First-principles data

crystal  symmetry  functional  remark  result
monoclinic ZnAu₄Pd  C2/m  r²SCAN  -  real part of the dielectric constant at a wavelength of 633 nm -8.6; imaginary part of the dielectric constant at a wavelength of 633 nm 11
orthorhombic V₂ZnS₄  Ima2  r²SCAN  -  total magnetic moment per atom 0.57 Bohr magnetons per atom
tetragonal CoFeMgP₂  I4̄m2  r²SCAN  -  D(E_F) 0.30 per eV per atom
tetragonal ordered SnTe₀.₂Se₀.₈  I4  r2SCAN + SOC  -  spin-orbit-induced spin splitting in the valence band 130 meV; conduction-band spin splitting Δ_c 200 meV
tetragonal BeCs₃Cl₅  I4/mcm  r2SCAN+rVV10  -  per-atom electron population of the occupied Cs(5p) states 6.0; normalized first moment of the occupied Cs 5p projected density of states about the VBM -6.02 eV; per-atom electron population of the occupied Cl(3p) states 5.6; normalized first moment of the occupied Cl 3p projected density of states about the VBM -1.13 eV
monoclinic Fe₂Pr₂Si₂C  C2/m  r²SCAN  metallic, and in good metals electrons carry most of the heat  bulk-to-shear modulus ratio 1.47; longitudinal speed of sound 5.19 km s⁻¹; v_t 3.10 km s⁻¹; v_m 3.43 km s⁻¹; Debye characteristic temperature 393 K; κ_ph,min 0.94 W/(m K)
monoclinic AlW₂V₆  C2/m  r²SCAN  -  density of states at the Fermi level with spin-orbit coupling 1.02 per eV per atom; atomization energy per atom with SOC 5.24 eV/atom
orthorhombic InCaSrN  Cmcm  r²SCAN  -  formation energy -0.77 eV/atom